Computed values

Calculations on tricarbonyl(cycloheptatriene)molybdenum adsorbed on a full inhibitor layer of ethanol (bound by EtOH + OH* → C2H5O* + H2O; 5.4 per nm²), less one molecule per cell, on amorphous Al2O3 with 7.2 OH per nm² (1.11 nm² cell) with transition-state theory on HSE06-D3(BJ)//r2SCAN+rVV10 (remark: not checked against measurements; one patch of a glass that a learned potential made; the slab has a lower form; with estimated vibrations) yield an Arrhenius activation energy of molecular desorption at 250 °C of 0.90 eV, a log10 of the first-order rate constant for molecular desorption in s⁻¹ at 150 °C of 8.5, a log10 of the first-order rate constant for molecular desorption in s⁻¹ at 250 °C of 10.5 and a log10 of the first-order rate constant for molecular desorption in s⁻¹ at 350 °C of 11.9.
With transition-state theory on rev-vdW-DF2//r2SCAN+rVV10, we obtain for MoF6 adsorbed on a full inhibitor layer of butanal (bound by butanal → C4H7O* + ½ H2; 5.6 per nm²) on bare TiN(100) (1.78 nm² cell) (remark: not checked against measurements; it binds more strongly between the inhibitors; the adsorbed precursor is ionized, so this holds only at about one per cell; with estimated vibrations) an Arrhenius activation energy of molecular desorption at 400 °C of 0.94 eV, a log10 of the first-order rate constant for molecular desorption in s⁻¹ at 250 °C of 6.2, a log10 of the first-order rate constant for molecular desorption in s⁻¹ at 400 °C of 8.3 and a log10 of the first-order rate constant for molecular desorption in s⁻¹ at 550 °C of 9.5.